formula	symmetry	case	functional	work function [eV]
MgY3Pd2CuAl2	Amm2	(110) surface, 5.7 Å film	GGA-PBEsol	3.33